Calculated properties

| formula | symmetry | functional | valence spin splitting [meV] | valence spin splitting coefficient α [eV Å] | conduction spin splitting [meV] | conduction spin splitting coefficient α [eV Å] |
|---|---|---|---|---|---|---|
| cubic Cs₂LiCoC₆N₆ | Fm3̄m | r2SCAN+SOC | 0.00 | 0.00 | 0.00 | 0.00 |